| crystal | space group | case | theory | result |
|---|---|---|---|---|
| GeC7 | Cm | - | GFN1-xTB (tight binding) | harmonic average of the effective mass of holes over crystal directions 0.869 m₀; alloy formation energy referenced to the P63/mmc phases of germanium and carbon 926.7 meV per atom |
| OsOBrCl | C2/c, #15 | - | r2SCAN+D3(BJ) | formation energy per atom -0.76 eV/atom |
| NiAu2In | P4/mmm, #123 | neutral nickel-site vacancy, 32-atom cell, chemical potentials of the pure elements | PBEsol | energy of formation 0.10 eV |
| PdAu2Al6(100) surface | Immm, #71 | d_slab = 8.5 Å | SG4 | work function 4.37 eV |